Computed values

RPBE + transition-state theory with a kT/h prefactor run on Si dangling bond (O_3≡Si•) near the interface of nitrided SiO2 on Si-strained Si0.75Ge0.25(110), 6.1 Å into the amorphous SiO2 from interface 1, total charge 0, reaction: Si• + HF → Si-F + H (remark: one path at one site in one model; the released atom ends up bonded, not free; not checked against measurements) finished: log10(k_reverse [s⁻¹]) at 125 °C, incl. ZPE = -16.4, log10(k_reverse [s⁻¹]) at 400 °C, incl. ZPE = -4.2
G0W0@ωB97X-D3(BJ)//ωB97X-D3(BJ) run on gaseous HfCpF2, name: (cyclopentadienyl)difluorohafnium (remark: not checked against measurements) finished: electron binding energy of occupied level 7, numbered downward from the highest with degenerate levels taken together = 14.1 eV, electron binding energy of occupied level 8, numbered downward from the highest with degenerate levels taken together = 14.3 eV, electron binding energy of occupied level 9, numbered downward from the highest with degenerate levels taken together = 14.4 eV, electron binding energy of occupied level 10, numbered downward from the highest with degenerate levels taken together = 14.4 eV, electron binding energy of occupied level 11, numbered downward from the highest with degenerate levels taken together = 14.5 eV, electron binding energy of occupied level 12, numbered downward from the highest with degenerate levels taken together = 14.9 eV
ωB97M-V//ωB97X-D3(BJ) run on the gas-phase ligand exchange Ir(Me-amd)(CO)2 + AlH3 → IrH(CO)2 + AlH2(Me-amd), Me-amd: N,N'-dimethylacetamidinate finished: κ_Eck at 100 °C for the highest-lying TS = 1, κ_Eck at 200 °C for the highest-lying TS = 1, κ_Eck at 300 °C for the highest-lying TS = 1, κ_Eck at 400 °C for the highest-lying TS = 1
ωB97M-V/SMD//B3LYP-D4 run on the intermediate in the aqueous cleavage of the Ge-O bond of Ge(GeH3)2(OH)-OGeH3 (a cluster model of germanium's native oxide) by acid hydrolysis with H3O⁺, 3 further explicit waters, etchant at 1 mol/L, associative path; at this point: adduct finished: Wiberg bond order (WBO) of the germanium–oxygen bond to the leaving group = 0.49, IAO charge on the central Ge atom = 0.86 e, leaving O atom charge (IAO) = -0.77 e
r2SCAN on HSE06 geometries run on monoclinic ZrO2 (P21/c), O-Nb pair (O_{i}–Nb_{Zr}), charge 0, spin 1/2, about C1 symmetry, nucleus: O with 3 Zr at 2.06 to 2.12 Å, 4.41 Å from the atom with the most spin (remark: this charge is never the stable one) finished: quadrupolar coupling constant χ of oxygen-17 = -0.68 MHz, spin-up minus spin-down electron count in the atom's Voronoi cell = 0.022 electrons
a mean-field microkinetic model on RPBE//rev-vdW-DF2 (worse than guessing on published processes) run on thermal-mode ALD of HfN, step 1 HfCl4, step 2 (CH3)2NNH2, on the HfN(100) growth surface with both Hf and N in the terminating layer, doses: 10 Pa for 2 s then 100 Pa for 10 s, with 5 s purges (remark: this model missed its lab check; the model lacks some of a nitride's states, so a lack of growth may be false; no growth of HfN; that may be false, as this functional puts deposition too far uphill) finished: net Hf atom uptake per ALD cycle at 400 °C = 0.021 atoms/nm², net N atom uptake per ALD cycle at 400 °C = 0.028 atoms/nm²
binary-encounter-Bethe (BEB) theory on G0W0 levels//ωB97X-D3(BJ) run on gaseous WCl2, name: tungsten dichloride (remark: not checked against measurements; a ground state's spin is unsure) finished: total electron ionization cross section at 10 eV = 0.297 Å², total electron ionization cross section at 12 eV = 0.909 Å², total electron ionization cross section at 15 eV = 2.96 Å², total electron ionization cross section at 20 eV = 6.21 Å², total electron ionization cross section at 30 eV = 10.0 Å², total electron ionization cross section at 50 eV = 12.6 Å²
GGA-PBEsol run on (10-10) face of AlN whose topmost Al atoms each carry one OH and whose topmost N atoms each carry one H, band of the bend of OH bonded to Al (mixed with the Al-O stretch of OH bonded to Al; the higher in wavenumber of 2 such; one mode per cell) at the reacting site after the step O-H* + MoO2Cl2 → O-MoO2Cl* + HCl, 0.9 nm² supercell (remark: not checked against measurements; the product may have lower forms; rough, from few k-points) finished: per-cell infrared absorption intensity summed over x and y in the surface plane = 98 km/mol
r2SCAN+rVV10//rev-vdW-DF2 run on HF* on F-precovered Rh(111), 11.9 F nm⁻², 1.01 nm² surface supercell (remark: the same calculation in rev-vdW-DF2 missed its lab check on clean surfaces; an adsorbed state may be short-lived; the slab's lower magnetic state isn't used) finished: surface binding energy of the adsorbate, E_b (negative if bound) = -0.82 eV
HSE06 on r2SCAN+rVV10 geometries run on slab model of the orthorhombic Pca21 HfO2 (011) surface (free-standing, 6 cation layers), polarization along the c axis, (1×2) surface cell, 1 O²⁻ added to the positive side and 1 removed from the negative side per 74 Å² (remark: not checked against measurements; the bare film is only metastable) finished: formation energy per surface charge pair, referenced to the bare film (negative values are favorable) = -1.926 eV, ionisation potential shift relative to the clean slab (measured from the bulk valence band maximum, averaged over the two faces) = -0.07 eV
r²SCAN run on amorphous Ga-Zn-O with Ga:Zn = 5:1, Ga atom (bonded to 4 O; 3.73 Å from the defect) at an O vacancy (charge +2; the missing O was bonded to 2 Ga and 1 Zn; nearest metals Ga at 2.0 Å, Ga at 2.1 Å, Zn at 2.5 Å, Ga at 3.6 Å and Zn at 3.7 Å) (remark: such values missed their lab check; a learned potential made the glass) finished: ⁷¹Ga quadrupolar coupling constant C_Q = -19.5 MHz, asymmetry parameter η of the electric field gradient tensor = 0.87
rev-vdW-DF2 run on the reaction CH3CH2I* → CH3CHI* + H* on Ir(111) precovered with 4.8 I per nm², 1.03 nm² cell (remark: this method missed its lab check on clean surfaces' barriers; an adsorbed state may be short-lived) finished: activation barrier for the back reaction starting from separately adsorbed products = 0.83 eV